First-principles data

Formula; Space group; measured; Theory; Result
monoclinic Ba3CS; C2/m, No. 12; -; r²SCAN; E_form -0.94 eV atom⁻¹
FeF3; Pm-3m; "FeF3 (R-3c): saturation magnetisation 0.004 T (300 K); FeF3 (pyrochlore, Fd-3m): ordered moment 3.32 μB (for Fe, neutron diffraction)"; r2SCAN+U; "largest atomic magnetic moment 4.08 Bohr magnetons; magnetization 0.00 T; energy of the lowest non-ferromagnetic order relative to the ferromagnetic state -175 meV per magnetic atom"
MnCu2; I4/mmm; -; r²SCAN; E_form -0.04 eV atom⁻¹
Na3InSnVO6; C2; -; r2SCAN+U; mean atomic volume 11.9 A^3/atom
trigonal In2SbTe2; P-3m1, No. 164; -; r2SCAN+rVV10; calculated electronic band gap 0.00 eV
Cu3AsS4; I-42m; density 4.4 g/cm³ (luzonite, specific gravity of mineral); r²SCAN; "mass density 4.51 g/cm³; energy relative to the most stable decomposition products 22 meV/atom; cohesive energy (E_coh) 3.58 eV atom⁻¹"
YAuTeS; P3m1; -; HSE; "calculated minimum direct band gap 1.88 eV; calculated E_gap with SO coupling 1.52 eV"
Zr2AuIn2; P-4m2; -; r²SCAN; mean atomic volume 22.7 A^3/atom